formula; space group; case; method; remark; surface energy [J/m²]
Pt5SbSe3; Pc; (102) surface; DFT (r2SCAN); -; 0.9
NbRbSe3; P2_12_12_1; (110) surface; r²SCAN+rVV10; perhaps lowered by a distortion; 0.4
Bi3Sn4; I-43d; (211) surface; r²SCAN+rVV10; -; 0.5
Cs2Te3Zr; P2_1/c; (021) surface; DFT (r2SCAN); -; 0.2
Sb4Se5Te; P2_1/m; (100) surface; r²SCAN+rVV10; -; 0.2
GaGeSe; R-3m; (0001) surface; r²SCAN+D4; -; 0.1
CaO6SiTe; P-6c2; (0001) surface; DFT (r2SCAN); -; 1.1
O12Sn5Ti; P-42_1m; (100) surface; DFT (r2SCAN); -; 1.4
Cl5Hg2Tl; P2_1/m; (10-1) surface; r²SCAN+rVV10; -; 0.2
Al2BeS4; Fd-3m; (100) surface; DFT (r2SCAN); -; 0.6
LaMg12; I4/mmm; (210) surface; DFT (r2SCAN); -; 0.9
C4Mo3Re2; R3m; (10-17) surface; DFT (r2SCAN); -; 3.3
Al3GaN4; P-43m; (221) surface; DFT (r2SCAN); may be polar; 3.2
NbSi2P4; R3m; (0001) surface; r²SCAN+rVV10; -; 0.2
CdNaSb; Pnma; (101) surface; DFT (r2SCAN); -; 0.4
AgAl2CuS4; I-42m; (103) surface; DFT (r2SCAN); -; 0.6
Be2S20Si9; I-42m; (101) surface; DFT (r2SCAN); -; 0.1
Na2Pt3Sb; P6_3/mmc; (10-12) surface; DFT (r2SCAN); -; 0.8
O6Y3Zr; R-3; (0001) surface; r²SCAN+rVV10; may be polar; 1.3
AuHg4Sr; P-6; (10-10) surface; DFT (r2SCAN); -; 0.4
Cu2In3Pt3; Cmcm; (110) surface; DFT (r2SCAN); -; 1.2
La3N5Ru; P4/ncc; (100) surface; r²SCAN+rVV10; -; 1.3
As2Ga3LiSe2; P-4m2; (114) surface; r²SCAN+rVV10; -; 0.7
AuBiNa4; I4_1/amd; (001) surface; DFT (r2SCAN); -; 0.3